Simulation summary

formula, space group, case, theory, remark, E_surf [J/m^2]
Pt2ZnAl, P4/mmm, (111) surface, r2SCAN+rVV10, -, 1.6
Br2Cl4K2PbSn, "P21/c, #14", (0 0 1)-oriented surface, r2SCAN+rVV10, -, 0.2
BrI2La, "Cmcm, #63", (0 2 1)-oriented surface, r2SCAN+rVV10, -, 0.1
N3O2PSrY2, "Fmm2, #42", (0 0 1)-oriented surface, DFT-r2SCAN, may be polar, 1.6
Ge3O12Te2, "R-3, #148", (01-15)-oriented surface, DFT-r2SCAN, -, 1.1
LiOs5Ta4, "C2/m, #12", (1 0 1)-oriented surface, DFT-r2SCAN, -, 2.9
NaNi2Ge2, I-42m, "(101) surface, no spin", DFT-r2SCAN, perhaps lowered by a distortion, 0.9
Be4BPS4, Pmn21, (100) surface, DFT-r2SCAN, -, 0.9